DFT results

* TiAg3Zn12 (P4/mmm), Au substituting for Ag (site 1 of 2), 1 in 6: r2SCAN+SOC density of states within about 0.4 eV of the Fermi level 0.288 states/eV per atom
* barium bismuth oxide (BaBi2O6) (P-31m), (11-20) face, t_film = 5.6 Å: DFT-LDA ionization potential 7.27 eV
* rubidium palladium sulfide (Rb2Pd3S4) (Fddd): r2SCAN+rVV10 (remark: doubtful: it includes the strain energy of another functional's geometry) formation energy -0.90 eV per atom
* PdNi7Ge2Si6 (Pm), neutral Ni-site vacancy (V_Ni) (next to 4 Ni and 6 Si), pure-element reservoirs, 32-atom supercell: MACE-MPA-0 (machine-learned potential) formation energy 2.13 eV